Compound; System; Method; Remark; Result
amorphous SiO2 with 4.1 OH per 100 Å² of surface; "reaction Mo(CO)6 → Mo(CO)5* + CO at a full inhibitor layer of pivalic acid (bound by tBuCOOH + OH* → C5H9O2* + H2O; 2.8 per nm²), less one molecule per cell,, lateral cell area 1.45 nm², under 10 Pa of gas"; transition-state theory on HSE06-D3(BJ)//r²SCAN+rVV10; "not checked against measurements; one patch of a glass that a learned potential made; the slab has a lower form; with estimated vibrations"; common logarithm of the forward reaction rate coefficient (per second, from the adsorbed state) at 250 °C -0.4
amorphous Al2O3 with 7.2 OH per 100 Å² of surface; reaction GeCl4 → GeCl3* + Cl*, lateral cell area 1.11 nm², under 10 Pa of gas; transition-state theory on HSE06-D3(BJ)//r²SCAN+rVV10; "r2SCAN+rVV10 missed its lab check on sticking probabilities; a lower path may exist; includes a surface proton's move; one patch of a glass that a learned potential made; the saddle may be that of another motion; the slab has a lower form; with estimated vibrations"; common logarithm of the forward reaction rate coefficient (per second, from the adsorbed state) at 250 °C 4.3
amorphous Si3N4 with 4.3 NH2 and 4.3 NH per nm²; "reaction N-H* + Ru(EtCp)2 → N-Ru(EtCp)* + EtCpH (Ru(EtCp)2 = bis(ethylcyclopentadienyl)ruthenium) at a full inhibitor layer of butyltrihydroxysilane (bound by Si(nBu)(OH)3 + NH2* → SiC4H11O3* + NH3; 3.4 per nm²), less one molecule per cell,, 1.16 nm² cell, gas at 10 Pa"; transition-state theory on ωB97M-V//r²SCAN+rVV10; "not checked against measurements; an unconfirmed saddle; its edge-sharing tetrahedra may be unusually reactive; one patch of a glass that a learned potential made; the reference layer relaxed to a lower form; the slab has a lower form; with estimated vibrations"; common logarithm of the forward reaction rate coefficient (per second, from the adsorbed state) at 250 °C -23.4
amorphous HfO2 with 6.7 OH per 100 Å² of surface; reaction OH* + PhSH → SPh* + H2O (PhSH = benzenethiol), lateral cell area 1.19 nm², under 10 Pa of gas; transition-state theory on HSE06-D3(BJ)//r²SCAN+rVV10; "r2SCAN+rVV10 missed its lab check on sticking probabilities; an approximate top, which may be no true saddle; one patch of a glass that a learned potential made; with estimated vibrations"; common logarithm of the forward reaction rate coefficient (per second, from the adsorbed state) at 250 °C 11.9
clean Ru(0001) surface; "reaction MoCl5 → MoCl4* + Cl* at a full inhibitor layer of aniline (bound by aniline → C6H6N* + ½ H2; 1.9 per nm²), lateral cell area 1.57 nm², under 10 Pa of gas"; transition-state theory on optB88-vdW//r²SCAN+rVV10; "not checked against measurements; an unconfirmed saddle; the inhibitors move aside, over an unknown barrier; with estimated vibrations"; "common logarithm of the forward reaction rate coefficient (per second, from the adsorbed state) at 400 °C 12.4; log10 of the reactive sticking probability at 400 °C 0.0"
bare W(110); "reaction [C2H3O2]* + Hf(MeCp)2Me(OMe) → Me* + [C2H3O2]Hf(MeCp)2(OMe)* (Hf(MeCp)2Me(OMe) = methoxo(methyl)bis(methylcyclopentadienyl)hafnium) at a full inhibitor layer of acetic acid (bound by AcOH → C2H3O2* + ½ H2; 7.4 per nm²), less one molecule per cell,, 1.48 nm² cell, gas at 10 Pa"; transition-state theory on rev-vdW-DF2//r²SCAN+rVV10; "not checked against measurements; from a constrained structure, not a true saddle; with estimated vibrations"; common logarithm of the forward reaction rate coefficient (per second, from the adsorbed state) at 250 °C -36.2